First-principles data

r²SCAN+rVV10 gives the reaction C4H10O3P* → C4H10O2P* + O* at a full inhibitor layer of butylphosphonic acid (bound by BuPO3H2 → PC4H10O3* + H*; 3.8 per nm²) on bare (001) face of TiSi2 in the C54 structure (Strukturbericht notation) (cell footprint 1.57 nm²) (remark: the slab has a lower form) a P–O separation at the saddle point for the bond that breaks of 1.74 Å, a lower bound on the magnitude of the imaginary vibrational frequency at the transition state of 292 1/cm and a ZPE contribution to the barrier height of -0.07 eV.
r²SCAN+rVV10 gives the reaction PH3 → PH2* + H* on OH-terminated amorphous HfO2 (6.7 OH nm⁻²) (cell footprint 1.19 nm²) (remark: one patch of a glass that a learned potential made; other bonds change too) a P–O separation at the saddle point for the bond that forms of 1.83 Å, a H–Hf separation at the saddle point for the bond that forms of 2.14 Å, a P–H separation at the saddle point for the bond that breaks of 1.57 Å and a lower bound on the magnitude of the imaginary vibrational frequency at the transition state of 355 1/cm.